Computed values

According to r2SCAN+U, Pb4Cu2O5 [C2/c] has a volume of 18.5 Å³/atom.

At the r2SCAN level, BeGa2GeN4 [Pmn21] shows a volume of 10.3 Å³/atom.

At the HSE06 level, Ca4Ta6O19 [I23] shows a volume of 13.7 Å³/atom.

According to HSE06, LiGa3N3H [P3m1] has a volume of 10.9 Å³/atom.

According to r2SCAN+rVV10, Ca2HBr2F [P42/nmc] has a volume of 19.6 Å³/atom.

At the r2SCAN level, Hf2Ir4InSn [P4/mmm] shows a volume of 17.1 Å³/atom.

According to r2SCAN, PdIBr [P41212] has a volume of 31.0 Å³/atom.

At the HSE06 level, Zn4In5RhV2O18 [C2/m] shows a volume of 11.6 Å³/atom.